First-principles data

[PBE0-D3(BJ)//ωB97X-D3(BJ)] gas-phase reaction RuCp2 + Si(OCH3)(OSiH3)3 → Ru(CH3O)Cp + Si(OSiH3)3(cyclo[CHCHCHCHCH]), second reactant: a molecular model of a methoxy group; surface modeled: silica (remark: not checked against measurements; another of the model's groups binds in the highest saddle, which may lie too low; a lower saddle may exist): enthalpy of the singlet transition state for step 1 of 2 relative to the separated reactants at 298 K = 221.5 kJ mol⁻¹
[PBE0-D3(BJ)//ωB97X-D3(BJ)] gas-phase protolysis Ru(CH2CHCH2)2(cod) + HI → Ru(CH2CHCH2)(cod)I + CH3CHCH2, cod: 1,5-cyclooctadiene (remark: the same calculation in ωB97M-V missed its lab check on activation energies): enthalpy of the singlet transition state for step 1 of 2 relative to the separated reactants at 298 K = 22.7 kJ mol⁻¹
[PW6B95-D3(BJ)//ωB97X-D3(BJ)] gas-phase ligand exchange Ta(N(CH3)2)5 + AlH(CH3)2 → TaH(N(CH3)2)4 + Al(N(CH3)2)(CH3)2 (remark: not checked against measurements): enthalpy of the singlet transition state for step 2 of 2 relative to the separated reactants at 298 K = -131.5 kJ mol⁻¹
[PBE0-D3(BJ)//ωB97X-D3(BJ)] homogeneous gas reaction in which IrCl(CO)₃ and SiH(CH₃)₃ swap ligands to yield IrH(CO)₃ and SiCl(CH₃)₃ (remark: not checked against measurements): enthalpy of the singlet transition state for step 2 of 2 relative to the separated reactants at 298 K = 24.2 kJ mol⁻¹
[ωB97M-V//ωB97X-D3(BJ)] the gas-phase ligand exchange HfCl4 + BBr3 → HfBrCl3 + BBr2Cl (remark: not checked against measurements): enthalpy of the singlet transition state for step 1 of 2 relative to the separated reactants at 298 K = 7.1 kJ mol⁻¹
[PBE0-D3(BJ)//ωB97X-D3(BJ)] homogeneous gas reaction in which Co(CH₂CHCH₂)(CO)₃ and TiCl₄ swap ligands to yield CoCl(CO)₃ and Ti(CH₂CHCH₂)Cl₃ (remark: not checked against measurements): enthalpy of the singlet transition state for step 1 of 2 relative to the separated reactants at 298 K = 77.8 kJ mol⁻¹
[ωB97M-V//ωB97X-D3(BJ)] the gas-phase ligand exchange Ru(CH2CHCH2)2(cod) + BH3 → RuH(CH2CHCH2)(cod) + BH2CH2CHCH2, cod: 1,5-cyclooctadiene (remark: not checked against measurements; one step's saddle wasn't found in DFT): enthalpy of the singlet transition state for step 1 of 2 relative to the separated reactants at 298 K = 41.1 kJ mol⁻¹
[CCSD(T)//ωB97X-D3(BJ)] gas-phase proton-transfer reaction Ta(OH)₂I₃ + H₂O → Ta(OH)₃I₂ + HI (remark: the same calculation in ωB97M-V missed its lab check on activation energies; its basis overbinds saddles with such heavy atoms, so the barrier is probably too low): enthalpy of the singlet transition state for step 2 of 2 relative to the separated reactants at 298 K = -16.3 kJ mol⁻¹
[ωB97M-V//ωB97X-D3(BJ)] homogeneous gas-phase silylation step IrCl(CO)₃ + SiHCl₃ → Ir(SiCl₃)(CO)₃ + HCl (remark: not checked against measurements): enthalpy of the singlet transition state for step 1 of 2 relative to the separated reactants at 298 K = 37.9 kJ mol⁻¹
[PBE0-D3(BJ)//ωB97X-D3(BJ)] formation of Mo(NH₂)₂I₄ from MoI₄ and N₂H₄ by gas-phase oxidative addition (remark: the same calculation in ωB97M-V missed its lab check on activation energies; a lower saddle may exist): TS enthalpy at 298 K vs. separated reactants (triplet path, step 2 of 2) = 56.0 kJ mol⁻¹
[r²SCAN-D4//ωB97X-D3(BJ)] the gas-phase ligand exchange InCl3 + BBr3 → InBrCl2 + BBr2Cl (remark: not checked against measurements): enthalpy of the singlet transition state for step 1 of 2 relative to the separated reactants at 298 K = -21.6 kJ mol⁻¹
[r²SCAN-D4//ωB97X-D3(BJ)] gas-phase protolysis Pt(CH3)3Cp + HBr → Pt(CH3)2CpBr + CH4 (remark: the same calculation in ωB97M-V missed its lab check on activation energies): enthalpy of the singlet transition state for step 2 of 2 relative to the separated reactants at 298 K = 89.3 kJ mol⁻¹